thermal ALD of TiSi2 on Si/Ti-terminated C54-TiSi2(131) (axes a < b < c) from Ti(N(CH3)2)3Cp, then SiCl4, then H2, doses: 10 Pa for 2 s then 100 Pa for 10 s then 100 Pa for 10 s, with 5 s purges; a mean-field microkinetic model on optB88-vdW//rev-vdW-DF2 (worse than guessing on published processes) (remark: this model missed its lab check; the precursor already loosens a ligand as it lands; the model has no sink for the precursor's carbon, so any that stays limits growth; saturation is unsure, as dense layers rebuild the surface; self-limited growth, off the film's composition, with solid TiN favoured; not yet steady); net growth per cycle (GPC) of Si at 400 °C 0.00 atoms/nm²; net growth per cycle (GPC) of Ti at 400 °C 0.20 atoms/nm²
thermal atomic layer deposition of Ti₅Si₃ from Ti(C₆H₆)₂, followed by SiCl₄ and then H₂, on the mixed Si/Ti-terminated Ti₅Si₃(0001) surface, doses: 10 Pa for 2 s then 100 Pa for 10 s then 100 Pa for 10 s, with 5 s purges; a mean-field microkinetic model on optB88-vdW//rev-vdW-DF2 (worse than guessing on published processes) (remark: this model missed its lab check; growth from the precursor alone may be false; the model has no sink for the precursor's carbon, so any that stays limits growth; some by-products' volatility is assumed; no growth of Ti5Si3, with solid TiCl3 favoured; that may be false, as this functional puts deposition too far uphill; the lack of growth may be false, as a ligand can't leave in the model); net growth per cycle (GPC) of Si at 100 °C 0.00 atoms/nm²; net growth per cycle (GPC) of Ti at 100 °C 0.00 atoms/nm²